At the DFT (PBEsol) level, Ca2CsRbSb2 (P4mm) shows a direction-averaged optical dielectric constant of 6.341, a n_avg (long-wavelength limit, mean over directions) of 2.518 and a birefringence (ne − no) of -0.130. At the DFT (r2SCAN) level, AlPOSe3 (P1) shows a direction-averaged optical dielectric constant of 4.764 and a n_avg (long-wavelength limit, mean over directions) of 2.183. At the DFT (PBEsol) level, Al6PSb5 (Pmm2) (remark: doubtful) shows a direction-averaged optical dielectric constant of 11.55, a lattice thermal conductivity (κxx + κyy + κzz)/3 at room temperature of 20.06 W m-1 K-1, a directionally averaged lattice thermal conductivity at room temperature without isotope scattering of 20.32 W m-1 K-1 and a n_avg (long-wavelength limit, mean over directions) of 3.398. Measurements on GeMgO3 (phase not stated) find a refractive index of 1.755 (at 589 nm, middle principal value). At the DFT (r2SCAN) level, ilmenite-type GeMgO3 shows a direction-averaged optical dielectric constant of 3.379, a n_avg (long-wavelength limit, mean over directions) of 1.838 and a birefringence (ne − no) of -0.081. At the DFT-LDA level, SrO2 (Cmcm) (+1.5% uniaxial strain along [001]) shows a direction-averaged optical dielectric constant of 2.882 and a n_avg (long-wavelength limit, mean over directions) of 1.698. At the r²SCAN+D4 level, Sr2Bi2O2Te3 (C2/m) shows a direction-averaged optical dielectric constant of 11.16 and a n_avg (long-wavelength limit, mean over directions) of 3.341. According to DFT (r2SCAN), Cl8PbSn3 (Cm) has a direction-averaged optical dielectric constant of 3.998 and a n_avg (long-wavelength limit, mean over directions) of 2.000. At the DFT (r2SCAN) level, Ag2Ba2La2S5Se (Cm) shows a direction-averaged optical dielectric constant of 6.001 and a n_avg (long-wavelength limit, mean over directions) of 2.450.